NdNi4Cd [F-43m, No. 216] by MACE-MPA-0 (machine-learned potential) → volume 15.2 Å³ per atom
rock-salt BaPo by r2SCAN → volume 46.8 Å³ per atom
Fr2Li3I2Br3 [C2/m, No. 12] by r2SCAN → volume 35.7 Å³ per atom
MgS2 [Pa-3], +1% biaxial strain in the (001) plane by r2SCAN → volume 19.1 Å³ per atom
LiCdInSe3 [Cm, No. 8], biaxial ε_∥ = +1.2%, (001) plane by MACE-MPA-0 (machine-learned potential) → volume 28.3 Å³ per atom
HfCuGaAl [Pmmm, No. 47] by PET-MAD-S 1.6 (machine-learned potential) → volume 15.5 Å³ per atom
gamma′-Pt3Al, biaxial ε_∥ = -0.8%, (110) plane by PBEsol → volume 14.4 Å³ per atom
In4Al3As2Sb5 [R3m, No. 160], uniaxially strained by +1% along [0001] by HISS → volume 30.3 Å³ per atom
ZnCd2S2Se [P1, No. 1] by LDA → volume 19.8 Å³ per atom
Sc2SbTe [R-3m, No. 166] by LDA → volume 23.8 Å³ per atom
Ba4N2HBr [R-3m, No. 166], biaxial ε_∥ = +0.75%, (0001) plane by r2SCAN → volume 26.9 Å³ per atom
K2PtF4Cl2 [I4/mmm] by PET-MAD-S 1.6 (machine-learned potential) → volume 19.0 Å³ per atom
GaAl3N3As [Pm, No. 6], uniaxially strained by +1.6% along [100] by HSE06 → volume 13.2 Å³ per atom
Cu2GeS3 [Imm2, No. 44], uniaxially strained by +1.2% along [001] by r2SCAN → volume 18.4 Å³ per atom
Y2Co3Al [R-3m] by r2SCAN+rVV10 → volume 15.6 Å³ per atom
Nb2S [P4/nmm, No. 129], uniaxially strained by +2% along [110] by rev-vdW-DF2 → volume 17.2 Å³ per atom